Simulation summary

We ran scalar-relativistic r2SCAN on an isolated neutral S–Ar atom pair (lowest electronic state found, positive when Ar carries the partial positive charge) and found that its dipole moment at a separation of 2.8 Å is 0.60 D, its dipole moment at a separation of 3 Å is 0.39 D and its dipole moment at a separation of 3.25 Å is 0.23 D. We ran ωB97X-D3(BJ) on gaseous RuH(Me-amd)2(SiH3)(CO) (Me-amd: N,N'-dimethylacetamidinate) (remark: a species has a lower, rearranged form) and found that its permanent electric dipole moment (μ) is 5.69 D. When gaseous Ta(NtBu)(NEt2)2 (name: (tert-butylimido)bis(diethylamido)tantalum) is calculated with ωB97M-V without VV10//ωB97X-D3(BJ), the magnitude of the dipole moment is 2.72 D. We ran scalar-relativistic r2SCAN on an isolated neutral Nb–Te atom pair (lowest electronic state found, positive when Te carries the partial positive charge) and found that its dipole moment at a separation of 0.35 Å is -2.26 D, its dipole moment at a separation of 0.4 Å is -1.42 D, its dipole moment at a separation of 0.45 Å is -2.47 D, its dipole moment at a separation of 0.5 Å is -3.90 D, its dipole moment at a separation of 0.6 Å is 0.42 D and its dipole moment at a separation of 0.7 Å is 0.30 D. When gaseous AlCl2Br (name: bromodichloroaluminium) is calculated with ωB97M-V without VV10//ωB97X-D3(BJ), the magnitude of the dipole moment is 0.17 D. We ran scalar-relativistic r2SCAN on an isolated neutral Ti–Te atom pair (lowest electronic state found, positive when Te carries the partial positive charge) and found that its dipole moment at a separation of 2 Å is -4.45 D and its dipole moment at a separation of 2.2 Å is -5.12 D. We ran scalar-relativistic r2SCAN on an isolated neutral Rb–Y atom pair (lowest electronic state found, positive when Y carries the partial positive charge) and found that its dipole moment at a separation of 0.3 Å is -1.28 D, its dipole moment at a separation of 0.35 Å is 0.41 D, its dipole moment at a separation of 0.4 Å is 0.23 D, its dipole moment at a separation of 0.45 Å is 0.06 D, its dipole moment at a separation of 0.5 Å is -0.49 D and its dipole moment at a separation of 0.6 Å is -1.46 D. When gaseous HfF4 is calculated with PBE0-D3(BJ), the μ_D is 0.01 D, the HOMO energy level is -12.18 eV, the calculated HOMO-LUMO gap is 11.22 eV, the zero-point energy (ZPE) is 21.0 kJ/mol and the S_m° (T = 298 K) is 327 J/(mol K). When gaseous Zn(NEtMe)2 (name: bis(ethylmethylamido)zinc) is calculated with ωB97M-V without VV10//ωB97X-D3(BJ), the magnitude of the dipole moment is 0.27 D. When gaseous Si(NMe2)(OiPr)3 is calculated with PBE0-D3(BJ), the magnitude of the dipole moment is 0.78 D, the HOMO energy level is -6.32 eV, the calculated HOMO–LUMO gap is 6.10 eV, the zero-point energy (ZPE) is 1000.8 kJ/mol, the standard-state entropy at 298 K is 641 J/(mol K) and the strongest infrared absorption peak, harmonic wavenumber is 1076 cm⁻¹. When gaseous As(OMe)2 (name: dimethoxoarsenic) is calculated with ωB97M-V without VV10//ωB97X-D3(BJ), the magnitude of the dipole moment is 0.79 D. We ran ωB97M-V without VV10//ωB97X-D3(BJ) on gaseous Si(OMe)3(O2CH) (name: (formato)trimethoxysilane) and found that its magnitude of the dipole moment is 1.58 D. When gaseous Al(C13H35N3Si3)Cl (C13H35N3Si3 has SMILES C[Si](C)(C)[N-]CCN(CC[N-][Si](C)(C)C)[Si](C)(C)C) (from the crystal with space group P21/c, 4 formula units per primitive cell) is calculated with rev-vdW-DF2, the net dipole moment is 5.50 D, the average Al–Cl bond length is 2.157 angstrom and the average Al–N bond length is 1.900 angstrom. When gaseous TiEt(NMe2)3 is calculated with PBE0-D3(BJ), the magnitude of the dipole moment is 1.25 D, the HOMO energy level is -6.04 eV, the calculated HOMO–LUMO gap is 5.62 eV, the zero-point energy (ZPE) is 810.4 kJ/mol, the standard-state entropy at 298 K is 588 J/(mol K) and the strongest infrared absorption peak, harmonic wavenumber is 2972 cm⁻¹. When gaseous In(dmamp) (dmamp: 1-dimethylamino-2-methyl-2-propoxo) is calculated with PBE0-D3(BJ), the magnitude of the dipole moment is 3.67 D, the HOMO energy level is -5.79 eV, the calculated HOMO–LUMO gap is 4.82 eV, the zero-point energy (ZPE) is 522.3 kJ/mol, the standard-state entropy at 298 K is 445 J/(mol K) and the strongest infrared absorption peak, harmonic wavenumber is 2990 cm⁻¹. When gaseous CH3C(O)CHCO is calculated with PBE0-D3(BJ), the μ_D is 2.18 D, the HOMO energy level is -7.61 eV, the calculated HOMO-LUMO gap is 5.96 eV, the zero-point energy (ZPE) is 186.1 kJ/mol and the S_m° (T = 298 K) is 332 J/(mol K).